- CoGaGe(100) surface (P4/nmm, No. 129), 11.8 Å thick film: DFT (r2SCAN) computed band-gap energy 0.00 eV
- Nb₂MoGe₂ (P4/mbm, No. 127): hybrid DFT (HSE06) computed band-gap energy 0.00 eV
- Ca₅Mg₄Y(110) surface (P4/mmm, No. 123), 8.2 Å thick film: hybrid DFT (HSE06) computed band-gap energy 0.00 eV
- LaCoGe₂(001) surface (Cmcm, No. 63), 8.4 Å thick film: DFT-PBEsol computed band-gap energy 0.00 eV
- ScAg₂Zn(110) surface (P4mm, No. 99), 9.4 Å thick film: N12 computed band-gap energy 0.00 eV
- L10 AuCu(101) surface, 19.9 Å thick film: DFT-PBEsol computed band-gap energy 0.00 eV
- FeCo₄Ni(112̄0) surface (P3m1, No. 156), 7.4 Å thick film: hybrid DFT (HSE06) computed band-gap energy 0.00 eV
- Pd₃Pt₃CoAl₂ (Cm, No. 8): SOGGA computed band-gap energy 0.00 eV
- SrAgZn₂In(100) surface (Imm2, No. 44), 4.3 Å thick film: HISS computed band-gap energy 0.00 eV
- Ca₂VIr₃ (P6₃/mmc, No. 194): hybrid DFT (HSE06) computed band-gap energy 0.00 eV
- Ca₂ZrSnP₂N₂ (P2/m, No. 10): hybrid DFT (HSE06) computed band-gap energy 0.00 eV
- Mo₂Ru₃Ni (P6̄m2, No. 187): DFT (r2SCAN) computed band-gap energy 0.00 eV